Computed values

Calculations on Ra4LaIr3O12 (No. 12) with HSE06 yield a largest absolute integrated magnetization in any Ir atomic sphere of 0.61 μB and a largest absolute integrated magnetization in any O atomic sphere of 0.12 μB. Calculations on Ba2LaTi2O7 (No. 139) with HSE06 yield a largest absolute integrated magnetization in any Ti atomic sphere of 0.30 μB.